Simulation summary

With r²SCAN+rVV10, we obtain for GeSb2Se4 (space group R3m) a hole mass (harmonic mean over directions) of 0.150 m_e.
With GGA-PBEsol, we obtain for Sn2SiGeS4Se4 (space group C2) a hole mass (harmonic mean over directions) of 0.668 m_e, a highest zone-centre vibration of the computed cell of 526.9 cm⁻¹, an energy of mixing from SnGeS2Se2 and SnSiS2Se2 in the C2 structure of 0.388 meV/atom, a shear modulus (Hill average) of 10.32 GPa, a Young's modulus (Hill average) of 25.81 GPa and a Poisson's ratio (Hill average) of 0.250.
With PBE+D3, we obtain for Zn6Te2SSe3 (space group C2) a hole mass (harmonic mean over directions) of 0.238 m_e and an energy of mixing from Zn2SSe and Zn2TeSe in the P-4m2 structure of 4.826 meV/atom.
Calculations on a sheet of W2MoS3Se3 (space group Cm) (1 layer) with PBE+D3(BJ) yield a hole mass (harmonic mean over directions) of 0.507 m_e.
With GGA-PBE, we obtain for Ga2AlP2As (space group P3m1) a hole mass (harmonic mean over directions) of 0.183 m_e, a shear modulus (Hill average) of 46.33 GPa, a Young's modulus (Hill average) of 114.7 GPa, an elastic constant C11 of 143.2 GPa and an elastic constant C12 of 42.68 GPa.
With PBE+D3(BJ), we obtain for ordered Hf0.5Zr0.5S2 (space group P2/m) a hole mass (harmonic mean over directions) of 0.639 m_e.
Calculations on CdGa2O4 (cadmium gallate) (space group R3m) with WC (remark: doubtful) yield a hole mass (harmonic mean over directions) of 2.518 m_e.
Calculations on K2NaSbS4 (space group I-42m) with r²SCAN yield a hole mass (harmonic mean over directions) of 1.450 m_e, a shear modulus (Hill average) of 7.39 GPa, a Young's modulus (Hill average) of 19.73 GPa, a highest zone-centre vibration of the computed cell of 369.4 cm⁻¹, a Poisson's ratio (Hill average) of 0.336 and a longitudinal speed of sound in a polycrystal of 3.317 km/s.